Calculated properties

formula  system  theory  remark  result
gaseous MgCl  name: magnesium monochloride  B2GP-PLYP-D3(BJ)//ωB97X-D3(BJ)  not checked against measurements  vertical ionization potential 7.82 eV; ionization energy (adiabatic) 7.76 eV; VEA 1.36 eV; adiabatic electron affinity (AEA) 1.48 eV; anion vertical electron detachment energy (VEDE) 1.58 eV
gaseous TaF4(NCO)  name: tetrafluoro(isocyanato)tantalum  r2SCAN-D4//ωB97X-D3(BJ)  not checked against measurements  vertical ionization potential 11.92 eV; ionization energy (adiabatic) 10.78 eV; VEA 0.78 eV; adiabatic electron affinity (AEA) 1.30 eV; anion vertical electron detachment energy (VEDE) 2.50 eV
gaseous Si3H8  name: trisilane  r2SCAN-D4//ωB97X-D3(BJ)  this method's mean absolute error is over its lab check's limit  vertical ionization potential 9.78 eV
gaseous RuCpEt(CO)2  name: dicarbonyl(cyclopentadienyl)(ethyl)ruthenium  PBE0-D3(BJ)//ωB97X-D3(BJ)  not checked against measurements  vertical ionization potential 8.04 eV; ionization energy (adiabatic) 7.66 eV; adiabatic electron affinity (AEA) 0.21 eV; anion vertical electron detachment energy (VEDE) 1.08 eV
gaseous CrBr  name: chromium monobromide  ωB97M-V//ωB97X-D3(BJ)  not checked against measurements  vertical ionization potential 8.22 eV; ionization energy (adiabatic) 8.16 eV; VEA 1.04 eV
gaseous IrO2Cl2  name: dichlorodioxoiridium  r2SCAN-D4//ωB97X-D3(BJ)  not checked against measurements; the double hybrid and the other functionals disagree  vertical ionization potential 9.76 eV; anion vertical electron detachment energy (VEDE) 4.67 eV
gaseous CHBr2  name: dibromomethyl radical  r2SCAN-D4//ωB97X-D3(BJ)  not checked against measurements  vertical ionization potential 8.33 eV; VEA 0.39 eV; adiabatic electron affinity (AEA) 1.55 eV; anion vertical electron detachment energy (VEDE) 2.49 eV
gaseous TaCl3(NH2)  name: amidotrichlorotantalum  r2SCAN-D4//ωB97X-D3(BJ)  not checked against measurements  vertical ionization potential 6.97 eV; ionization energy (adiabatic) 6.57 eV; VEA 0.63 eV; adiabatic electron affinity (AEA) 1.28 eV; anion vertical electron detachment energy (VEDE) 2.06 eV
gaseous GeH3(NHtBu)  name: (tert-butylamino)germane  ωB97M-V//ωB97X-D3(BJ)  not checked against measurements  vertical ionization potential 8.57 eV; ionization energy (adiabatic) 7.98 eV
gaseous SiHClBr  name: bromochlorosilyl radical  CCSD(T)//ωB97X-D3(BJ)  not checked against measurements  vertical ionization potential 8.76 eV; VEA 1.58 eV; adiabatic electron affinity (AEA) 2.47 eV; anion vertical electron detachment energy (VEDE) 3.19 eV
gaseous WO2(OH)2  name: dihydroxodioxotungsten  CCSD(T)//ωB97X-D3(BJ)  not checked against measurements  vertical ionization potential 11.35 eV; ionization energy (adiabatic) 10.83 eV; adiabatic electron affinity (AEA) 1.06 eV; anion vertical electron detachment energy (VEDE) 2.34 eV
gaseous Mo(OMe)3  name: trimethoxomolybdenum  B2GP-PLYP-D3(BJ)//ωB97X-D3(BJ)  not checked against measurements  vertical ionization potential 7.49 eV; adiabatic electron affinity (AEA) 0.39 eV; anion vertical electron detachment energy (VEDE) 0.47 eV
gaseous Mo(CO)2(NH3)  name: amminedicarbonylmolybdenum  ωB97M-V//ωB97X-D3(BJ)  not checked against measurements; a ground state's spin is unsure  vertical ionization potential 6.51 eV; VEA 0.50 eV; adiabatic electron affinity (AEA) 0.55 eV
gaseous ScCl2(SMe)  name: dichloro(methanethiolato)scandium  B2GP-PLYP-D3(BJ)//ωB97X-D3(BJ)  not checked against measurements  vertical ionization potential 9.50 eV; ionization energy (adiabatic) 8.91 eV; VEA 1.25 eV; adiabatic electron affinity (AEA) 1.49 eV; anion vertical electron detachment energy (VEDE) 1.73 eV
gaseous RhCp(CO)(N2)  name: carbonyl(cyclopentadienyl)(dinitrogen)rhodium  PBE0-D3(BJ)//ωB97X-D3(BJ)  not checked against measurements  vertical ionization potential 7.21 eV; ionization energy (adiabatic) 7.02 eV; adiabatic electron affinity (AEA) with the anion as a loose complex of fragments 0.43 eV; anion VDE (anion is a weakly bound complex of fragments) 1.80 eV
gaseous PtCl(CO)2  name: dicarbonylchloroplatinum  ωB97M-V//ωB97X-D3(BJ)  not checked against measurements  vertical ionization potential 8.74 eV; ionization energy (adiabatic) 8.43 eV; VEA 2.23 eV; adiabatic electron affinity (AEA) 2.99 eV; anion vertical electron detachment energy (VEDE) 3.87 eV
gaseous SiHMeCl2  name: dichloro(methyl)silane  ωB97M-V//ωB97X-D3(BJ)  not checked against measurements  vertical ionization potential 11.19 eV; ionization energy (adiabatic) 10.56 eV
gaseous Ta(NMe2)3  name: tris(dimethylamido)tantalum  ωB97M-V//ωB97X-D3(BJ)  not checked against measurements  vertical ionization potential 5.08 eV; ionization energy (adiabatic) 4.99 eV
gaseous ZrCl3(OCH2CF3)  name: trichloro(2,2,2-trifluoroethoxo)zirconium  B2GP-PLYP-D3(BJ)//ωB97X-D3(BJ)  not checked against measurements  vertical ionization potential 11.80 eV; adiabatic ionisation energy to the rearranged cation 10.59 eV; VEA 0.39 eV; adiabatic electron affinity (AEA) 1.23 eV; anion vertical electron detachment energy (VEDE) 2.21 eV
gaseous AlMe(SH)  name: methyl(sulfanyl)aluminium  CCSD(T)//ωB97X-D3(BJ)  not checked against measurements  vertical ionization potential 7.51 eV; ionization energy (adiabatic) 6.70 eV; VEA 1.11 eV; adiabatic electron affinity (AEA) 1.49 eV; anion vertical electron detachment energy (VEDE) 1.79 eV
gaseous MoSCl2  name: dichlorosulfidomolybdenum  r2SCAN-D4//ωB97X-D3(BJ)  not checked against measurements  vertical ionization potential 8.76 eV; ionization energy (adiabatic) 8.56 eV; VEA 2.07 eV; adiabatic electron affinity (AEA) 2.38 eV; anion vertical electron detachment energy (VEDE) 2.51 eV
gaseous In(O2CH)3  name: tris(formato)indium  PBE0-D3(BJ)//ωB97X-D3(BJ)  not checked against measurements  vertical ionization potential 10.84 eV; adiabatic ionisation energy to the rearranged cation 10.14 eV; adiabatic electron affinity (AEA) 1.37 eV; anion vertical electron detachment energy (VEDE) 3.30 eV
gaseous Ga(OMe)3  name: trimethoxogallium  r2SCAN-D4//ωB97X-D3(BJ)  not checked against measurements  vertical ionization potential 9.21 eV; adiabatic ionisation energy to the rearranged cation 8.74 eV; adiabatic electron affinity (AEA) 0.89 eV; anion vertical electron detachment energy (VEDE) 1.92 eV
gaseous AlMe2(NSi2H6)  name: (disilylamido)dimethylaluminium  PBE0-D3(BJ)//ωB97X-D3(BJ)  -  vertical ionization potential 9.28 eV
gaseous TeHF  name: fluorohydridotellurium  CCSD(T)//ωB97X-D3(BJ)  not checked against measurements  vertical ionization potential 9.19 eV; ionization energy (adiabatic) 9.14 eV; VEA 0.53 eV; anion vertical electron detachment energy (VEDE) 1.94 eV
gaseous S2  name: disulfur  ωB97M-V//ωB97X-D3(BJ)  not checked against measurements  vertical ionization potential 9.43 eV; VEA 1.48 eV; anion vertical electron detachment energy (VEDE) 1.82 eV
gaseous Ni(OH)(Me-amd)  name: (N,N'-dimethylacetamidinato)(hydroxo)nickel  r2SCAN-D4//ωB97X-D3(BJ)  not checked against measurements  vertical ionization potential 7.43 eV
gaseous Ge(CH2Ph)Cl3  name: (benzyl)trichlorogermane  B2GP-PLYP-D3(BJ)//ωB97X-D3(BJ)  not checked against measurements  vertical ionization potential 9.06 eV; ionization energy (adiabatic) 8.77 eV; adiabatic electron affinity (AEA) 1.34 eV; anion vertical electron detachment energy (VEDE) 3.15 eV
gaseous Si(OtBu)2  name: bis(tert-butoxo)silicon  r2SCAN-D4//ωB97X-D3(BJ)  not checked against measurements  vertical ionization potential 8.10 eV; ionization energy (adiabatic) 7.55 eV
gaseous Mn(CO)2  name: dicarbonylmanganese  PBE0-D3(BJ)//ωB97X-D3(BJ)  not checked against measurements  vertical ionization potential 7.00 eV; VEA 0.53 eV
gaseous RuBr4  name: ruthenium tetrabromide  CCSD(T)//ωB97X-D3(BJ)  not checked against measurements  vertical ionization potential 8.97 eV; ionization energy (adiabatic) 9.01 eV
gaseous Si(NMe2)(OMe)  name: (dimethylamido)(methoxo)silicon  ωB97M-V//ωB97X-D3(BJ)  not checked against measurements  vertical ionization potential 8.66 eV; ionization energy (adiabatic) 8.12 eV